Calculated properties

Na3ClI2 (P-3m1, #164); PBE+D3; directionally averaged hole effective mass (harmonic mean): 0.818 m0
ordered In0.8Al0.2P (R3m, #160), under biaxial strain of +2.4% in the (10-10) plane; PBE; directionally averaged hole effective mass (harmonic mean): 0.125 m0; total energy per atom referenced to zero strain: 10.69 meV atom⁻¹; ⟨σ∥⟩ (tension positive): 2.780 GPa